Calculated properties

formula & symmetry & system & method & remark & ⁹¹Zr dipolar hyperfine term T (A∥ = a_iso + 2T) [MHz] \\
\hline
baddeleyite (ZrO2) & - & Mg incorporated on the Zr sublattice adjacent to Ge incorporated on the Zr sublattice (Mg_Zr–Ge_Zr), charge -1, spin 1/2, about C1 symmetry, nucleus: Zr with 7 O at 2.04 to 2.29 Å, 6.69 Å from the atom with the most spin & DD-PBE0 on HSE06 geometries & this charge is never the stable one; the isotropic part lacks core polarization & -0.24 \\
HfZrO4 & Pc & Sc on Hf's site next to a vacancy of O, polar orthorhombic phase, Hf and Zr in alternate (001) planes, charge 0, spin 1/2, on the O site with 2 Hf and 1 Zr at a mean 2.11 Å, about C1 symmetry, nucleus: Zr with 7 O at 2.04 to 2.28 Å, 3.54 Å from the atom with the most spin & PBEsol on HSE06 geometries & the isotropic part lacks core polarization & -0.56 \\
α-quartz SiO2 & - & Zr incorporated on the Si sublattice adjacent to C incorporated on the O sublattice (Zr_Si–C_O), charge +1, spin 1/2, about C1 symmetry, nucleus: Zr with 5 O at 1.89 to 2.58 Å and 1 C at 2.13 Å, part of the defect, 2.13 Å from the atom with the most spin & DD-PBE0 on HSE06 geometries & a lower, rearranged state exists; the isotropic part lacks core polarization & -4.91 \\